PBEsol ΔSCF on r2SCAN geometries gives a substitutional Hf impurity at the In site paired with an O self-interstitial in monoclinic IGZO (InGaZnO4) (P2/m, no. 10) (Ga and Zn ordered in rows, charge +1, on the In site with 6 O at 2.17 to 2.23 Å and the O site with 1 Ga at 1.94 Å and 3 In at 2.21 to 2.23 Å, atom: O with 1 O at 1.46 Å, 1 Ga at 1.98 Å and 1 Hf at 2.19 Å, part of the defect) (remark: such values missed their lab check) a ΔEB(O 1s) relative to the perfect-crystal O site average of 1.94 eV.